First-principles data

At the r2SCAN meta-GGA level, the (010) surface of NaSc(HPO4)2 in Cc (ending in HO over 2 O, O, H, half a plane of P, PO, O and HO) shows a filled surface-state position with respect to the VB maximum of 0.84 eV and a mean of the two principal surface stresses (tension positive) of 0.7 N/m.
According to r2SCAN meta-GGA, the Zn2Ru2SrB(1 0 0) surface in P4/mmm, no. 123 (outermost layer RuZn2, subsurface SrRuB) has a vacuum work function of 4.24 eV.
According to HSE06 hybrid DFT, the Al_Y–Al_Y center in cubic Y2O3 has a (0/+1) CTL above the VBM of 1.21 eV, a (0/+1) CTL below the CBM of 4.45 eV, a (-1/0) CTL above the VBM of 5.19 eV and a (-1/0) CTL below the CBM of 0.46 eV.
At the HSE06 hybrid DFT level, the Vac_Al–C_N center in AlN (remark: C_N–v_Al(+4) can rearrange into a lower defect; C_N–v_Al(+4) may not be converged; C_N–v_Al can rearrange into a lower defect; v_Al can rearrange into a lower defect) shows a binding energy Eb (energy cost of separating the pair) for C_N⁺³ + Vac_Al⁺¹ ⇌ (C_N-Vac_Al)⁺⁴ of 7.17 eV.
According to r²SCAN+rVV10, ZnSb2F12 in P-1, no. 2 has an E_vac − E_CBM (monolayer) of 5.92 eV, a monolayer thickness t (top to bottom atomic plane) of 7.31 Å, a d_interlayer (bulk) of 8.11 Å and a closest interlayer contact distance of 2.81 Å.
At the r2SCAN meta-GGA level, an isolated Zn impurity in TiSi2-type TiGe2 (remark: it replaces Ge; with a chemical potential of 0.0 eV for the replaced atom) shows an E_sol relative to the pure solute element of 0.37 eV.
At the HSE06 hybrid DFT level, Sb_Ga in Al3GaSb4 in P-43m, no. 215 (remark: further charges may be stable) shows a (+1/+2) CTL above the VBM of 0.49 eV, a (+1/+2) CTL below the CBM of 0.63 eV, a (0/+1) CTL above the VBM of 0.86 eV and a (0/+1) CTL below the CBM of 0.27 eV.
According to r²SCAN+U, the (11-1) surface of Ni3Mo2O8(TeO3) in C2/m (ending in O over NiO, O and NiO2) has a mean of the two principal surface stresses (tension positive) of 1.0 N/m.
At the r²SCAN with HSE06 band edges level, N_Ge in MgGeN2 in Cm, no. 8 (site 2a at 0.5 0 0.51) shows a (0/+1) CTL above the VBM of 0.59 eV, a (0/+1) CTL below the CBM of 2.17 eV, a (-1/0) CTL above the VBM of 1.76 eV and a (-1/0) CTL below the CBM of 1.00 eV.
According to r²SCAN+rVV10 with HSE06 band edges, Hf_Zn in ZnTe has a (+1/+2) CTL above the VBM of 0.98 eV, a (+1/+2) CTL below the CBM of 1.34 eV, a (0/+1) CTL above the VBM of 1.57 eV, a (0/+1) CTL below the CBM of 0.75 eV, a (-1/0) CTL above the VBM of 2.07 eV and a (-1/0) CTL below the CBM of 0.25 eV.
At the r²SCAN+rVV10 with HSE06 band edges level, Vac_Dy in DyNaSe2 in R-3m, no. 166 (in the growth that favours it most) (remark: further charges may be stable) shows a defect formation energy at the valence band maximum (q = +3) of 1.59 eV, a defect formation energy at the valence band maximum (q = +2) of 1.75 eV, a defect formation energy at the valence band maximum (q = +1) of 1.94 eV, a defect formation energy at the valence band maximum (q = -1) of 3.68 eV, a defect formation energy at the valence band maximum (q = -2) of 4.29 eV and a defect formation energy at the valence band maximum (q = -3) of 5.49 eV.
According to r²SCAN+rVV10, electron self-trapping in SnO in Pmn21, no. 31 (remark: no self-trapped carrier was found) has a self-trapping energy EST of 0.00 eV.
At the r2SCAN meta-GGA level, the SnVFe2(1 1 1) surface in Fm-3m, no. 225 (outermost layer a half layer of Sn, subsurface Fe) shows a sphere-integrated magnetisation of the outermost iron atoms of 2.95 Bohr magnetons.
At the r2SCAN meta-GGA level, the AlB2-type CrB2(0001) surface (outermost layer 2 B, subsurface Cr) shows a vacuum work function of 6.47 eV. When CrB2 (P6/mmm) is measured, the work function is 3.18 eV (extrapolated to 0 K from linear high-temperature dependence).
According to r²SCAN with HSE06 band edges, Vac_Ru in Ru3Ti2As2 in R3m, no. 160 (site 3a at 0 0 0.87, in the growth that favours it most) (remark: further charges may be stable) has a defect formation energy at the valence band maximum (q = -2) of 0.62 eV.
At the r2SCAN meta-GGA level, the (111) surface of NaAu2 in Fd-3m (ending in Au over Na) shows a vacuum work function of 4.06 eV.
According to HSE06 hybrid DFT, the (10-2) surface of Tm2OS2 in P21/c (ending in S over Tm, from the bulk band edges) (remark: 4f levels left out) has a valence band maximum below the vacuum level of 6.24 eV.
According to r2SCAN meta-GGA, interstitial Fe diffusion in ZnO (+3 charge state, unpaired electrons: 5) (remark: In r2SCAN a form with the displaced host atom further from the guest, or the host further rearranged, lies up to 0.3 eV below the lowest compact form; this method missed its lab check) has a ΔEm for migration in the (0 0 1) plane of 1.08 eV.
At the r2SCAN meta-GGA level, the NaCl-type HgSe(1 1 0) surface (outermost layer HgSe, subsurface HgSe) shows a vacuum work function of 5.26 eV.
According to r2SCAN meta-GGA, a self-trapped electron in Er3CuSnS7 in P63 has a self-trapping energy EST of 0.24 eV, a depth of the level below the bottom of the conduction band of 0.80 eV and a lattice deformation energy of 0.56 eV.
According to r²SCAN with HSE06 band edges, Se_i in BeHgSe2 in Pna21, no. 33 (in the growth that favours it most) has a defect formation energy at the valence band maximum (q = +2) of 1.06 eV, a defect formation energy at the valence band maximum (q = +1) of 1.44 eV, a defect formation energy at the valence band maximum (q = 0) of 1.99 eV, a defect formation energy at the valence band maximum (q = -1) of 4.70 eV and a defect formation energy at the valence band maximum (q = -2) of 6.38 eV.
According to r2SCAN meta-GGA, the (100) surface of ZnAl4O7 in C2/c (ending in half a plane of ZnO over AlO2) has a specific surface energy of 1.36 J m⁻².
According to r²SCAN+rVV10, PdPtSe4 in P2/m has an exfoliation energy of 25.2 meV/Å^2, a layer exfoliation energy (ΔE_exf) of 102 meV atom⁻¹ and an ionization potential of the 2D sheet of 5.84 eV.
According to r²SCAN with HSE06 band edges, interstitial N in Sr2TaN3 in C2/c (remark: further charges may be stable) has a luminescence band width at 300 K for capture of a hole by the defect with charge -1 of 0.56 eV.
According to r²SCAN+rVV10 with HSE06 band edges, Ag_Tl in AgTlTe in Pnma, no. 62 has a (-2/0) CTL above the VBM of 0.87 eV and a (-2/0) CTL below the CBM of 0.22 eV.
At the HSE06 hybrid DFT level, Vac_Al in SnAlSbO6 in P-31c, no. 163 (remark: further charges may be stable) shows a (+1/+2) CTL above the VBM of 0.90 eV, a (+1/+2) CTL below the CBM of 2.66 eV, a (-1/+1) CTL above the VBM of 1.19 eV, a (-1/+1) CTL below the CBM of 2.37 eV, a (-2/-1) CTL above the VBM of 2.06 eV and a (-2/-1) CTL below the CBM of 1.50 eV.
According to r²SCAN with HSE06 band edges, Vac_Ba in HfBaSi3O9 in P-6c2, no. 188 (remark: further charges may be stable) has a number of unpaired electrons (q = -1) of 1 and a number of unpaired electrons (q = -2) of 0.00.
According to r²SCAN+rVV10 with HSE06 band edges, Li on Mg's site in BaCaMgSbP in Cmc21 (in the growth that favours it most) has a formation energy with the Fermi level at midgap of 0.44 eV.
According to DD-RSH-CAM, Lu_i in Lu2BaO4 in Pnma, no. 62 (remark: further charges may be stable) has a luminescence band width at 300 K for capture of a hole by the defect with charge +2 of 0.48 eV.
At the r²SCAN with HSE06 band edges level, F_O in SnGe3O8 in Immm, no. 71 (site 4j at 0.5 0 0.31, in the growth that favours it most) (remark: further charges may be stable) shows a defect formation energy at the valence band maximum (q = +1) of -2.31 eV and a defect formation energy at the valence band maximum (q = 0) of 0.95 eV.
According to r2SCAN meta-GGA, the IrNiTi2(1 0 0) surface in Fm-3m, no. 225 (outermost layer a half layer of Ti, subsurface NiIr) has a vacuum work function of 3.08 eV.
According to r²SCAN+rVV10, ScBi2S4Br in C2/m, no. 12 has a formation energy of -1.08 eV atom⁻¹.